| formula | space group | system | theory | result |
|---|---|---|---|---|
| Ti3C2N | No. 164 | under uniaxial strain of +0.8% in the [1-100] direction | mBEEF | electronic density of states near the Fermi level (within about 0.2 eV) 0.218 states/eV per atom |
| titanium tin platinum selenide (TiSnPtSe6) | No. 156 | +3.6% biaxial strain in (0001), no Poisson relaxation | rev-vdW-DF2 | electronic density of states near the Fermi level (within about 0.2 eV) 0.308 states/eV per atom; total energy per atom referenced to zero strain 27.59 meV/atom; mean in-plane stress σ_∥ (positive = tensile) 4.761 GPa |
| IrRh2 intermetallic | No. 139 | - | PBEsol+SOC | electronic density of states near the Fermi level (within about 0.2 eV) 1.153 states/eV per atom |
| molybdenum nickel germanide (MoNiGe) | No. 187 | - | hybrid DFT (HSE06) | electronic density of states near the Fermi level (within about 0.2 eV) 0.770 states/eV per atom; mean carrier speed at the Fermi energy 3.316 10⁵ m/s; Hill-averaged shear modulus G_H 77.67 GPa; modulus of elasticity (Hill average) 209.4 GPa; elastic tensor component C11 327.9 GPa; elastic tensor component C12 233.8 GPa |
| Ti3Ru4Ta intermetallic | No. 47 | - | vdW-DF3-opt1 | electronic density of states near the Fermi level (within about 0.2 eV) 0.475 states/eV per atom |
| tantalum titanium silicide (TaTiSi) | No. 139 | - | optB88-vdW | electronic density of states near the Fermi level (within about 0.2 eV) 0.613 states/eV per atom |
| Ti2Mo2GeSi | No. 99 | constrained to the Ti2V2GeSi lattice | LAK | electronic density of states near the Fermi level (within about 0.2 eV) 0.521 states/eV per atom |
| HfSTe | No. 12 | - | r²SCAN+rVV10 | electronic density of states near the Fermi level (within about 0.2 eV) 0.110 states/eV per atom |
| palladium platinum germanide (PdPtGe) | No. 186 | - | MS1 | electronic density of states near the Fermi level (within about 0.2 eV) 0.337 states/eV per atom |
| W3Mo5 intermetallic | No. 229 | constrained to the Nb3Mo5 lattice | revTPSS | electronic density of states near the Fermi level (within about 0.2 eV) 0.564 states/eV per atom |
| titanium indium nitride (Ti6In2N) | No. 164 | - | DFT (PBEsol) | electronic density of states near the Fermi level (within about 0.2 eV) 1.213 states/eV per atom |
| Ag5Pd intermetallic | No. 155 | constrained to the Ag5In lattice | DFT (LDA) | electronic density of states near the Fermi level (within about 0.2 eV) 0.293 states/eV per atom |
| Ru2CoAl4 intermetallic | No. 166 | - | hybrid DFT (HSE06) | electronic density of states near the Fermi level (within about 0.2 eV) 0.281 states/eV per atom; Hill-averaged shear modulus G_H 76.60 GPa; modulus of elasticity (Hill average) 200.0 GPa; elastic tensor component C11 288.0 GPa; elastic tensor component C12 125.7 GPa; elastic tensor component C13 105.0 GPa |
| strontium lead copper phosphide (SrPbCu2P2) | No. 164 | constrained to the SrPbCu2As2 lattice | DFT (PBEsol) | electronic density of states near the Fermi level (within about 0.2 eV) 0.209 states/eV per atom |
| hexagonal diamond Sn | - | (0001) in-plane biaxial strain of -1% | DFT (r2SCAN) | electronic density of states near the Fermi level (within about 0.2 eV) 0.025 states/eV per atom; total energy per atom referenced to zero strain 2.153 meV/atom; mean in-plane stress σ_∥ (positive = tensile) -1.030 GPa |
| CoCu5 | P4/mmm | - | hybrid DFT (HSE06) | electronic density of states near the Fermi level (within about 0.2 eV) 0.277 states/eV per atom; spin polarisation in the vicinity of the Fermi level -26.60 %; maximum local spin moment 2.266 μB |
| HfZr3Zn2 intermetallic | No. 99 | constrained to the HfZr3Cu2 lattice | r²SCAN+rVV10 | electronic density of states near the Fermi level (within about 0.2 eV) 0.856 states/eV per atom |
| LaBiRuAlO6 | No. 146 | - | rMGGAC | electronic density of states near the Fermi level (within about 0.2 eV) 0.409 states/eV per atom; spin polarisation in the vicinity of the Fermi level -99.99 %; maximum local spin moment 0.749 μB |
| In4PSb3 | No. 160 | constrained to the Ga4PSb3 lattice | rMS-RPBEl | electronic density of states near the Fermi level (within about 0.2 eV) 0.032 states/eV per atom |
| Ca3MgCu2 | P4/mmm | -1% biaxial strain in the (100) plane | LDA (VWN) | electronic density of states near the Fermi level (within about 0.2 eV) 0.838 states/eV per atom |
| TiIr2Cu | I4/mmm | - | DFT (PBEsol) | electronic density of states near the Fermi level (within about 0.2 eV) 0.844 states/eV per atom; mean carrier speed at the Fermi energy 3.799 10⁵ m/s; Hill-averaged shear modulus G_H 104.3 GPa; modulus of elasticity (Hill average) 276.1 GPa; elastic tensor component C11 373.8 GPa; elastic tensor component C12 190.4 GPa |
| Hf2IrCu | Fm-3m | - | DFT (r2SCAN) | electronic density of states near the Fermi level (within about 0.2 eV) 0.607 states/eV per atom; mean carrier speed at the Fermi energy 4.162 10⁵ m/s |
| zirconium aluminum silicide (ZrAl2Si) | No. 119 | - | hybrid DFT (HSE06) | electronic density of states near the Fermi level (within about 0.2 eV) 0.166 states/eV per atom; mean carrier speed at the Fermi energy 4.616 10⁵ m/s |
| Fe2Pt3Ni intermetallic | No. 12 | - | WC | electronic density of states near the Fermi level (within about 0.2 eV) 0.929 states/eV per atom; spin polarisation in the vicinity of the Fermi level -47.63 %; maximum local spin moment 2.989 μB |